Simulation summary

HI* → H* + I* on CO-precovered Mo(110) (12.5 CO/nm²), 1.12 nm² surface supercell / rev-vdW-DF2 (remark: the saddle is mainly another motion than the bond's breaking) / I-H distance in the transition state (breaking bond): 1.66 Å / magnitude of the transition state's imaginary frequency (rigid slab): 501 cm-1 / net Bader charge on the adsorbate in the transition state: 0.21 e / zero-point correction to the forward barrier: 0.00 eV